Cs3VO2S2 (Imm2) by GGA-PBEsol => lattice constant a 6.520 Å, lattice constant b 10.49 Å, lattice constant c 7.454 Å, density 3.557 g/cm³, mean distance to the nearest neighbour 2.334 Å